First-principles data

Q: What does r²SCAN+D4 give for C₃H₃S₂Br [Fmm2]?
A: The volumetric mass density is 1.97 g cm⁻³ and the energy above the convex hull of competing phases is 154 meV/atom.

Task: estimate the r2SCAN result for Ni4O5 [Cmcm].
Answer: volumetric mass density 6.55 g cm⁻³, energy above the convex hull of competing phases 94 meV/atom, energy of cohesion 4.69 eV atom⁻¹ and DOS at the Fermi level 0.16 per eV per atom

Task: estimate the PBE result for CrN [P-6m2].
Answer: volumetric mass density 6.81 g cm⁻³, energy of cohesion 5.21 eV atom⁻¹ and DOS at the Fermi level 0.74 per eV per atom
In experiments on CrN (cubic, Fm-3m), the density is 6.14 g/cm³ (theoretical density). In experiments on CrN (rock-salt, Fm-3m), the cohesive energy is 5.15 eV per atom.

Task: estimate the r2SCAN result for rubidium hexafluoroniobate(V) (RbNbF₆) [P4₂/mcm].
Answer: volumetric mass density 3.29 g cm⁻³, energy above the convex hull of competing phases -59 meV/atom and energy of cohesion 4.96 eV atom⁻¹

Q: What does r2SCAN give for spinel Ni₃O₄?
A: The volumetric mass density is 5.98 g cm⁻³, the energy of cohesion is 4.74 eV atom⁻¹ and the DOS at the Fermi level is 0.45 per eV per atom.

Task: estimate the r²SCAN+rVV10 result for Ba₂BiInSe₅ [Cmc2₁].
Answer: volumetric mass density 6.04 g cm⁻³, energy above the convex hull of competing phases -24 meV/atom and energy of cohesion 4.03 eV atom⁻¹
Experiment gives it a density of 6.049 g/cm³ (single crystal, 293 K, X-ray density, single-crystal X-ray diffraction).

Task: estimate the r²SCAN+rVV10 result for TlYZrS6 [Imm2].
Answer: volumetric mass density 4.62 g cm⁻³, energy above the convex hull of competing phases 22 meV/atom and energy of cohesion 4.85 eV atom⁻¹

Q: What does r²SCAN+rVV10 give for Hf₃Ni₃Sb₄ [Cm]?
A: The volumetric mass density is 9.50 g cm⁻³, the energy above the convex hull of competing phases is 56 meV/atom and the energy of cohesion is 5.19 eV atom⁻¹.

Q: What does r²SCAN+rVV10 give for titanium(III) chloride (TiCl₃) [P3̄1c]?
A: The volumetric mass density is 2.73 g cm⁻³, the energy above the convex hull of competing phases is -80 meV/atom and the energy of cohesion is 4.20 eV atom⁻¹.
In the lab, TiCl3 (hexagonal) shows a density of 2.64 g/cm³ (298 K). In the lab, TiCl3 (phase not stated) shows a cohesive energy of 3.93 eV per atom (heats of formation).

Task: estimate the r²SCAN+rVV10 result for KTlO2 [R-3m].
Answer: volumetric mass density 7.39 g cm⁻³, energy above the convex hull of competing phases -149 meV/atom and energy of cohesion 3.49 eV atom⁻¹

Q: What does r2SCAN give for K₂IrO₂ [I4/mmm]?
A: The volumetric mass density is 5.00 g cm⁻³ and the energy of cohesion is 3.86 eV atom⁻¹.

Q: What does PBE give for Ag₂SiSe₃ [Cmc2₁]?
A: The volumetric mass density is 5.23 g cm⁻³, the energy above the convex hull of competing phases is 16 meV/atom and the energy of cohesion is 3.17 eV atom⁻¹.

Q: What does r2SCAN give for Rb₂LiAlF₆ [P3̄m1]?
A: The volumetric mass density is 3.63 g cm⁻³, the energy above the convex hull of competing phases is 24 meV/atom and the energy of cohesion is 4.64 eV atom⁻¹.

Q: What does r²SCAN+rVV10 give for sulvanite copper niobium sulfide [P4̄3m]?
A: The volumetric mass density is 4.25 g cm⁻³, the energy above the convex hull of competing phases is -28 meV/atom and the energy of cohesion is 4.62 eV atom⁻¹.

Q: What does PBE give for CoNi [P63/mmc]?
A: The volumetric mass density is 8.96 g cm⁻³, the energy above the convex hull of competing phases is 28 meV/atom, the energy of cohesion is 4.88 eV atom⁻¹ and the DOS at the Fermi level is 1.19 per eV per atom.

Task: estimate the r²SCAN+U+rVV10 result for Mg₂Mn₂AsBr₅ [R3̄m].
Answer: volumetric mass density 4.16 g cm⁻³ and energy above the convex hull of competing phases -46 meV/atom

Task: estimate the r²SCAN+rVV10 result for Rb₅NaC₃₆F₆ [Pm] (spin-restricted).
Answer: volumetric mass density 2.87 g cm⁻³ and energy of cohesion 6.70 eV atom⁻¹

Q: What does r2SCAN give for ZrRh₂Be [Fm3̄m]?
A: The volumetric mass density is 8.82 g cm⁻³ and the DOS at the Fermi level is 0.15 per eV per atom.

Q: What does r2SCAN give for TlYI4 [P2/c]?
A: The volumetric mass density is 4.75 g cm⁻³, the energy above the convex hull of competing phases is 37 meV/atom and the energy of cohesion is 3.19 eV atom⁻¹.

Task: estimate the r²SCAN+U result for Ti₃V₂F₁₅ [P2/m].
Answer: volumetric mass density 2.84 g cm⁻³ and energy above the convex hull of competing phases 12 meV/atom

Task: estimate the r2SCAN result for Th₃Pd₃Sb₄ [I4̄3d].
Answer: volumetric mass density 10.25 g cm⁻³ and energy of cohesion 5.18 eV atom⁻¹

Task: estimate the r2SCAN result for YZrF₇ [Cmcm].
Answer: volumetric mass density 3.30 g cm⁻³, energy above the convex hull of competing phases 59 meV/atom and energy of cohesion 5.95 eV atom⁻¹

Q: What does r²SCAN+U give for Tl2VF6 [I4/mmm]?
A: The volumetric mass density is 6.15 g cm⁻³ and the energy above the convex hull of competing phases is 15 meV/atom.

Q: What does r2SCAN give for Hf₃Ta₂N₄ [R3̄m] (spin-restricted)?
A: The volumetric mass density is 14.42 g cm⁻³, the energy of cohesion is 7.55 eV atom⁻¹ and the DOS at the Fermi level is 0.24 per eV per atom.